DFT results

1. orthorhombic Ti3AuO (Cmcm): DFT (r2SCAN) Ti 3d orbital occupancy per atom 2.9, normalized first moment of the occupied Ti 3d projected density of states about EF -1.96 eV, Au 5d orbital occupancy per atom 9.5, normalized first moment of the occupied Au 5d projected density of states about EF -5.60 eV, O 2p orbital occupancy per atom 4.9, normalized first moment of the occupied O 2p projected density of states about EF -7.85 eV
2. YbBi2O4Br (P4/mmm): DFT (r2SCAN) Yb 5d orbital occupancy per atom 1.1, centre of gravity of the occupied Yb 5d states with respect to the top of the valence band -3.36 eV, Yb 4f orbital occupancy per atom 13.1, centre of gravity of the occupied Yb 4f states with respect to the top of the valence band -1.35 eV, Bi 6s orbital occupancy per atom 1.7, centre of gravity of the occupied Bi 6s states with respect to the top of the valence band -8.32 eV